Computed values

Task: estimate the r2SCAN+rVV10 result for chalcopyrite GeSb2Zn (I-42d, No. 122).
Answer: magnetization M 0.00 μB per atom

Task: estimate the TASK result for CaGeO8P2 (C2/c, No. 15).
Answer: theoretical Eg,dir^TASK − Eg,fund^TASK 0.02 eV

Task: estimate the r2SCAN meta-GGA result for BeC12Zr18 (Cm, No. 8) (spin polarisation off).
Answer: crystallographic density Dx 6.21 g/cm³, E_coh 7.13 eV atom⁻¹ and density of states at the Fermi energy 0.485 per eV per atom

Task: estimate the r2SCAN meta-GGA result for FOTi(110) surface (P4/mmm, No. 123).
Answer: surface formation energy 0.97 J/m²